Calculated properties

gaseous RhCl(PF3)2, 10 Pa in a N2 background of 100 Pa
functional: ωB97M(2)//PBE0-D3(BJ)
remark: not checked against measurements
log10 of the equilibrium fraction of formula units present as monomers at 100 °C: -10.6
log10 of the equilibrium fraction of formula units present as monomers at 200 °C: -6.9
log10 of the equilibrium fraction of formula units present as monomers at 300 °C: -4.4
log10 of the equilibrium fraction of formula units present as monomers at 400 °C: -2.7

anatase TiO2 (I41/amd), F on O's site, in its lowest form at each charge
functional: HSE06
remark: not checked against measurements
Ω_rel for q = +1 with E_F at the valence-band maximum: 2.2 Å^3
defect relaxation volume in charge state +1 at E_F = E_CBM: 1.9 Å^3
biaxial strain coefficient of the formation energy ((001) plane, tensile strain positive) in charge state +1, Fermi energy at the valence-band maximum: -14 meV/%
rate of change of the formation energy with uniaxial-stress tensile strain along [100], q = +1, Fermi energy at the valence band edge, lowest value over orientations: -10 meV/%
max ∂E_form/∂ε for [100] uniaxial stress, tension positive, maximum taken over orientations, charge state q = +1, ε_F = VBM: -1 meV/%

O vacancy near the interface of m-ZrO2(001) on a-SiO2, layer: amorphous SiO2, distance from interface 1: 0.6 Å, bonded atoms: 1 Si + 1 Zr
functional: HSE06
remark: one site in one model; one charge is only metastable; this method missed its lab check
height of the -1/-2 charge-state transition level above the valence band maximum of monoclinic ZrO2: 5.62 eV
(-1/-2) defect level below E_C of monoclinic ZrO2: -0.42 eV
-1/-2 trap level above the valence band edge of amorphous SiO2: 6.16 eV
(-1/-2) charge transition level below the CBM of amorphous SiO2: 1.31 eV

RuSi (Pm-3m, #221), unsupported nanowire of diameter 0.48 nm with its axis along [110], made, 6 atoms per unit cell, composition Ru3Si3
functional: RPBE on rescaled r2SCAN geometries
remark: this method missed its lab check on elements' work functions; counted from a Fermi level inside its gap
Φ: 4.30 eV

a-InZnO (In:Zn = 1:2), Zn atom (neighbours O at 2.02, 2.04, 2.07, 2.11 and 2.13 Å; nearest metal Zn at 2.81 Å; 3.73 Å from the defect) at interstitial H (charge 0; as H on metal; nearest metals Zn at 1.7 Å, In at 2.1 Å, In at 2.5 Å, Zn at 2.9 Å and Zn at 3.0 Å)
functional: LAK on r2SCAN geometries
remark: a learned potential made the glass; the structure isn't a minimum in HSE06; this form is never the stable one in HSE06
s-channel spin population in the atom's projector augmented-wave sphere: -0.002 electrons
spin-up minus spin-down p occupancy of the atom's PAW sphere: -0.001 electrons
atomic d spin population ρ_d within the PAW radius: 0.010 electrons

Ni–Kr pair (neutral atoms, isolated), lowest state found, referenced to the free atoms
functional: scalar-relativistic CCSD(T)
remark: not checked against measurements
E_int at R = 0.8 Å: 298.9 eV
E_int at R = 0.9 Å: 173.1 eV
E_int at R = 1 Å: 104.3 eV
E_int at R = 1.1 Å: 64.74 eV
E_int at R = 1.2 Å: 40.85 eV
E_int at R = 1.3 Å: 25.86 eV

bare Ru(0001) versus methylated amorphous SiO2 (a model of SiOCH), with 2.8 Si-CH3 and 1.4 OH per nm², initial uptake of tricarbonyl(trimethylenemethane)ruthenium after the inhibitor trimethoxy(propyl)silane (100 Pa; a full layer wherever it stays), 10 Pa precursor partial pressure
functional: transition-state theory on r2SCAN+rVV10 (no better than guessing on published processes)
remark: this method missed its lab check on sticking probabilities; first steps on ideal surfaces, not a film's selectivity; one patch of a glass that a learned potential made; the limits are for a further step that takes 1 s or no time; the slab may have a lower form; this approach missed its lab check on selectivity; uptake on Ru(0001) may be too high; uptake on SiOCH may be too low
lower limit of log10 of the uptake-rate ratio Ru(0001)/SiOCH at 250 °C: 3.6
lower limit of log10 of the uptake-rate ratio Ru(0001)/SiOCH at 350 °C: 2.9
maximum log10 ratio of uptake rates, Ru(0001) over SiOCH, at 250 °C (upper bound): 4.9
maximum log10 ratio of uptake rates, Ru(0001) over SiOCH, at 350 °C (upper bound): 6.2

monoclinic HfO2, Sc-on-Hf substitution (Sc_Hf), net spin moment: 2 μB for charge +1, 1 μB for charge 0
functional: HISS
remark: the same atoms are lower as another defect; from an extrapolated curve; such values missed their lab check
reorganisation energy λ for q = +1, starting at the q = 0 equilibrium geometry: 1.38 eV
Huang–Rhys factor in charge state +1, starting from the geometry of charge state 0: 39

an isolated pair of neutral Cu and Ag atoms, lowest electronic state found, classical scattering by the repulsive part of the potential, by centre-of-mass energy
functional: scalar-relativistic ωB97M-V
remark: not checked against measurements
transport cross section at 100 eV: 4.27 Å²
transport cross section at 300 eV: 2.67 Å²
transport cross section at 1000 eV: 1.45 Å²
transport cross section at 3000 eV: 0.788 Å²

splitting of chemisorbed Ru(CO) into a ruthenium adatom and adsorbed CO on Ru(10-11)
functional: RPBE//rev-vdW-DF2
remark: this method puts whole depositions too far uphill
Δ_rE for separately adsorbed species: -0.09 eV

N on O's site in amorphous In-Ga-Zn oxide (In:Ga:Zn = 2:1:1), at an O site originally bonded to Ga at 1.83 Å, Ga at 1.88 Å, In at 2.12 Å
functional: r2SCAN
remark: a learned potential made the glass; not checked against measurements, and a related check on crystals missed; one site in one model
ε(−/+) − E_v: 0.75 eV

amorphous oxide with a metal composition of In:Ga:Zn = 4:1:1, Ga atom (bonded to 5 O; 3.08 Å from the defect) at interstitial H (charge +1; as a hydroxyl; nearest metals Ga at 2.4 Å, In at 2.7 Å, In at 2.7 Å, Ga at 2.9 Å and Ga at 3.1 Å)
functional: LAK on r2SCAN geometries
remark: such values missed their lab check; a learned potential made the glass
C_Q(⁷¹Ga): 6.3 MHz

alpha-quartz GeO2 (P3121), interstitial Ta
functional: r2SCAN with HSE06 band edges
remark: a lower state may be missing; a further charge may be stable
maximum stable charge state, q_max: 5 e

InGaZnO4 (P2/m, #10), Hg-on-Ga substitution (Hg_Ga), Ga and Zn ordered in rows, charge 0, spin 1/2, about Cs symmetry, nucleus: Zn with 5 O at 1.98 to 2.18 Å, 2.07 Å from the atom with the most spin, mean of 2 alike
functional: HSE06
C_Q(⁶⁷Zn): 15.5 MHz
η_EFG: 0.52
N↑ − N↓ in the atom's Voronoi cell: -0.001 electrons
net s-electron spin within the atom's projector augmented-wave sphere: -0.002 electrons
site-projected net spin of p character (PAW sphere): -0.002 electrons
N_d↑ − N_d↓ in the atom's PAW sphere: 0.002 electrons

gas-phase dissociative electron attachment e⁻ + HfCpH2 → HfH2 + Cp⁻
functional: PBE0-D3(BJ)//ωB97X-D3(BJ)
remark: not checked against measurements
0 K thermochemical limit for the reaction: 3.03 eV

NbPdSi (Pnma, #62), structure optimized with r2SCAN, axes chosen so that c > a > b
functional: PBEsol
v_F (Fermi-surface average): 2.85 ×10⁵ m/s